YLuGe2O7 in C2, neutral O vacancy (site 2 of 4), 33-atom cell | DD-RSH-CAM | calculated width of the largest electronic gap close to EF: 5.928 eV | calculated electronic gap between occupied and empty levels: 5.928 eV
Zn2HgSSe2 in Cm, monoclinic, neutral vacant S site, supercell of 36 atoms | vdW-DF | calculated width of the largest electronic gap close to EF: 1.135 eV | calculated electronic gap between occupied and empty levels: 1.135 eV
CoC4N6 in Pnnm, Al substituting for Co, 1 in 4 | HSE06 hybrid DFT (remark: doubtful) | calculated width of the largest electronic gap close to EF: 1.425 eV
Zn2Cd6SSe7 in P3m1, trigonal, neutral vacant Se site (site 5 of 7), supercell of 48 atoms | HSE06 hybrid DFT | calculated width of the largest electronic gap close to EF: 1.533 eV | calculated electronic gap between occupied and empty levels: 1.533 eV
Ta2CuO6 in Immm, orthorhombic, Li substituting for Cu (site 2 of 2), 1 in every 4 substituted | LC-ωPBE (remark: doubtful) | calculated width of the largest electronic gap close to EF: 6.611 eV; vs measured: undoped Ta2CuO6 (phase not stated): band gap 2.4 eV (approximate)
Au2Rb4O in C2/m, monoclinic | r²SCAN+D3(BJ)-ATM | calculated width of the largest electronic gap close to EF: 0.801 eV | calculated electronic gap between occupied and empty levels: 0.801 eV
InS in Pnnm | HSE06 hybrid DFT | calculated width of the largest electronic gap close to EF: 2.526 eV | calculated electronic gap between occupied and empty levels: 2.526 eV; vs measured: band gap 2.07 eV (β, orthorhombic, indirect)
YInSe2 in R3m, neutral In-on-Se antisite (3-fold site), 28-atom cell | HSE06 hybrid DFT (remark: doubtful: a label or description may not fit the structure that was computed) | calculated width of the largest electronic gap close to EF: 0.607 eV
VNICl3, S substituting for Cl (site 3 of 3) in a sheet, S doping level: 8.33% | DFT (PBEsol) (remark: doubtful) | calculated width of the largest electronic gap close to EF: 0.676 eV
RuMgLi2O4 in P2/m, monoclinic | HSE12s (remark: doubtful) | calculated width of the largest electronic gap close to EF: 2.487 eV
O1-NiO2, P substituting for O, 1 in every 18 substituted | HSE06+D3(BJ) | calculated width of the largest electronic gap close to EF: 0.572 eV | calculated electronic gap between occupied and empty levels: 0.000 eV | total spin magnetic moment of the cell: 1 μB | largest single-site spin moment (m_max): 0.628 μB
AlIn7Sb8 in Amm2, orthorhombic, neutral antisite Al on the In sublattice (site 2 of 4), supercell of 32 atoms | B3LYP | calculated width of the largest electronic gap close to EF: 0.666 eV | calculated electronic gap between occupied and empty levels: 0.666 eV
VInO4 in Cmcm, orthorhombic, Sc substituting for vanadium, 1 in every 6 substituted | HSE06 hybrid DFT | calculated width of the largest electronic gap close to EF: 2.753 eV | calculated electronic gap between occupied and empty levels: 2.753 eV | total spin magnetic moment of the cell: 2 μB | largest single-site spin moment (m_max): 0.849 μB
CdBeSe2 in Pmc2_1, orthorhombic, As substituting for Se (site 1 of 2), 1 in every 16 substituted | HSE06 hybrid DFT | calculated width of the largest electronic gap close to EF: 2.268 eV | calculated electronic gap between occupied and empty levels: 0.000 eV
IrBiS in P213 | HSE06 hybrid DFT | calculated width of the largest electronic gap close to EF: 1.470 eV | calculated electronic gap between occupied and empty levels: 1.470 eV
SnCsSb in P6_3mc, hexagonal, Bi substituting for Sb, 1 in every 8 substituted | HSE06 hybrid DFT | calculated width of the largest electronic gap close to EF: 0.473 eV | calculated electronic gap between occupied and empty levels: 0.473 eV